When a magnesium dopant on a hafnium site adjacent to copper in an interstitial position in baddeleyite-type hafnia (charge +2, spin 1/2, about C1 symmetry, nucleus: O with 2 Hf at 2.12 to 2.17 Å and 1 Mg at 2.15 Å, with the most spin) is calculated with HSE06, the ¹⁷O A-tensor eigenvalue of smallest magnitude is 76.6 MHz, the ¹⁷O HFC principal value Aii (second largest in magnitude) is 77.1 MHz, the ¹⁷O A-tensor eigenvalue of largest magnitude is -288 MHz and the core contribution to the ¹⁷O Fermi contact term is 103 MHz.
We ran HSE06 on a zinc dopant on a gallium site adjacent to lithium in an interstitial position in monoclinic gallium(III) oxide (charge +1, spin 1/2, on the Ga site with 4 O at a mean 1.84 Å, about C1 symmetry, nucleus: O with 2 Ga at 1.90 to 2.01 Å and 1 Zn at 1.92 Å, with the most spin) and found that its ¹⁷O A-tensor eigenvalue of smallest magnitude is 18.9 MHz, its ¹⁷O HFC principal value Aii (second largest in magnitude) is 19.4 MHz, its ¹⁷O A-tensor eigenvalue of largest magnitude is -279 MHz and its core contribution to the ¹⁷O Fermi contact term is 85.5 MHz.
When a phosphorus dopant on a silicon site adjacent to a zirconium dopant on a silicon site in low quartz (silicon dioxide) (charge 0, spin 1/2, about C1 symmetry, nucleus: O with 1 Si at 1.63 Å, 1 P at 1.73 Å and 1 Zr at 2.76 Å, 1.73 Å from the atom with the most spin) is calculated with HSE06 (remark: this charge is never the stable one), the ¹⁷O A-tensor eigenvalue of smallest magnitude is -123 MHz, the ¹⁷O HFC principal value Aii (second largest in magnitude) is -124 MHz, the ¹⁷O A-tensor eigenvalue of largest magnitude is -207 MHz and the core contribution to the ¹⁷O Fermi contact term is 20.6 MHz.
When a calcium dopant on an yttrium site adjacent to a hafnium dopant on an yttrium site in cubic yttria (Ia-3, cubic) (charge +1, spin 1/2, on the Y site with 6 O at a mean 2.28 Å and the Y site with 6 O at a mean 2.28 Å, about C1 symmetry, nucleus: O with 4 Y at 2.22 to 2.37 Å, 2.99 Å from the atom with the most spin) is calculated with HSE06, the ¹⁷O A-tensor eigenvalue of smallest magnitude is 0.34 MHz, the ¹⁷O HFC principal value Aii (second largest in magnitude) is 0.53 MHz, the ¹⁷O A-tensor eigenvalue of largest magnitude is -21.0 MHz and the core contribution to the ¹⁷O Fermi contact term is 5.97 MHz.
We ran HSE06 on an iridium dopant on a titanium site in rutile titania (charge +2, spin 3/2, about D2h symmetry, nucleus: O with 1 Ir at 1.94 Å and 2 Ti at 2.01 to 2.02 Å, 1.94 Å from the atom with the most spin, mean of 2 alike) and found that its ¹⁷O A-tensor eigenvalue of smallest magnitude is -0.79 MHz, its ¹⁷O HFC principal value Aii (second largest in magnitude) is 4.88 MHz, its ¹⁷O A-tensor eigenvalue of largest magnitude is -7.98 MHz and its core contribution to the ¹⁷O Fermi contact term is 4.16 MHz.
When an yttrium dopant on an aluminum site adjacent to an yttrium dopant on an aluminum site in alpha-aluminum oxide (R-3c, rhombohedral) (charge +2, spin 1, about C1 symmetry, nucleus: O with 2 Al at 1.86 to 1.95 Å and 2 Y at 2.13 to 2.25 Å, 6.0 Å from the atom with the most spin) is calculated with HSE06, the ¹⁷O A-tensor eigenvalue of smallest magnitude is -4.29 MHz, the ¹⁷O HFC principal value Aii (second largest in magnitude) is -4.63 MHz, the ¹⁷O A-tensor eigenvalue of largest magnitude is -75.9 MHz and the core contribution to the ¹⁷O Fermi contact term is 19.9 MHz.
We ran HSE06 on Ge on Zr's site next to Si on Zr's site in monoclinic ZrO2 (P21/c) (charge -1, spin 1/2, about C1 symmetry, nucleus: O with 3 Zr at 2.12 to 2.19 Å, 2.57 Å from the atom with the most spin) (remark: this charge is never the stable one) and found that its ¹⁷O A-tensor eigenvalue of smallest magnitude is -59.8 MHz, its ¹⁷O HFC principal value Aii (second largest in magnitude) is -60.1 MHz, its ¹⁷O A-tensor eigenvalue of largest magnitude is -98.5 MHz and its core contribution to the ¹⁷O Fermi contact term is 9.95 MHz.
When Mn on Ga's site in InGaZnO4 (P2/m) (Ga and Zn ordered in rows, charge -1, spin 5/2, about Cs symmetry, nucleus: O with 1 Ga at 1.84 Å, 2 Zn at 1.94 to 2.19 Å and 1 Mn at 2.07 Å, 2.07 Å from the atom with the most spin, mean of 2 alike) is calculated with HSE06, the ¹⁷O A-tensor eigenvalue of smallest magnitude is -6.68 MHz, the ¹⁷O HFC principal value Aii (second largest in magnitude) is -6.97 MHz, the ¹⁷O A-tensor eigenvalue of largest magnitude is -9.25 MHz and the core contribution to the ¹⁷O Fermi contact term is 0.90 MHz.
We ran HSE06 on Ti on Hf's site next to interstitial H in HfZrO4 (Pc) (polar orthorhombic phase, Hf and Zr in alternate (001) planes, charge -2, spin 1/2, about C1 symmetry, nucleus: O with 1 Hf at 2.02 Å, 1 Ti at 2.12 Å and 1 Zr at 2.13 Å, 2.12 Å from the atom with the most spin) and found that its ¹⁷O A-tensor eigenvalue of smallest magnitude is -1.96 MHz, its ¹⁷O HFC principal value Aii (second largest in magnitude) is 3.96 MHz, its ¹⁷O A-tensor eigenvalue of largest magnitude is 4.71 MHz and its core contribution to the ¹⁷O Fermi contact term is 0.52 MHz.
We ran HSE06 on a boron dopant on a silicon site adjacent to a phosphorus dopant on a silicon site in hafnon (hafnium orthosilicate) (charge -1, spin 1/2, about C1 symmetry, nucleus: O with 1 P at 1.60 Å and 2 Hf at 2.21 to 2.27 Å, 1.6 Å from the atom with the most spin) (remark: this charge is never the stable one) and found that its ¹⁷O A-tensor eigenvalue of smallest magnitude is -15.8 MHz, its ¹⁷O HFC principal value Aii (second largest in magnitude) is -16.2 MHz, its ¹⁷O A-tensor eigenvalue of largest magnitude is -29.7 MHz and its core contribution to the ¹⁷O Fermi contact term is 2.88 MHz.
When a ruthenium dopant on a titanium site in tetragonal STO (I4/mcm, tetragonal) (charge -1, spin 1/2, about C4h symmetry, nucleus: O with 2 Ti at 1.94 to 1.98 Å and 2 Sr at 2.66 to 2.69 Å, 4.26 Å from the atom with the most spin, mean of 4 alike) is calculated with HSE06 (remark: some of the distortion may be the host's own), the ¹⁷O A-tensor eigenvalue of smallest magnitude is 0.02 MHz, the ¹⁷O HFC principal value Aii (second largest in magnitude) is 0.03 MHz, the ¹⁷O A-tensor eigenvalue of largest magnitude is -1.66 MHz and the core contribution to the ¹⁷O Fermi contact term is 0.31 MHz.
When a copper dopant on a zinc site adjacent to an indium dopant on a zinc site in wurtzite zinc(II) oxide (P6₃mc, hexagonal) (charge +1, spin 1/2, about C1 symmetry, nucleus: O with 2 Zn at 1.99 Å, 1 In at 2.03 Å and 1 Cu at 2.14 Å, 2.14 Å from the atom with the most spin) is calculated with HSE06 (remark: rough, as it's sensitive to the k-mesh), the ¹⁷O A-tensor eigenvalue of smallest magnitude is 1.49 MHz, the ¹⁷O HFC principal value Aii (second largest in magnitude) is -2.00 MHz, the ¹⁷O A-tensor eigenvalue of largest magnitude is 2.33 MHz and the core contribution to the ¹⁷O Fermi contact term is 0.57 MHz.